At the r2SCAN level, Pd2YbAs2 (I4/mmm, no. 139) shows a ħω_p of 4.38 eV, a √⟨v_F²⟩ of 5.41 ×10⁵ m/s, a figure of merit ρ0λ of 14.1 ×10⁻¹⁶ Ω m², a minimum unscreened plasma frequency of 3.95 eV, a maximum Drude plasma frequency of 5.13 eV and a resistivity scaling figure of merit ρλ for the best axis of 10.5 ×10⁻¹⁶ Ω m².

According to r2SCAN, Pd7AsP2 (I4/mmm, no. 139) (remark: metallic, and in good metals electrons carry most of the heat) has a B/G of 5.90, a vl of 4.58 km s⁻¹, a vt of 1.70 km s⁻¹, a mean acoustic wave velocity of 1.93 km s⁻¹, a Debye characteristic temperature of 232 K and a theoretical minimum κL of 0.72 W/m·K.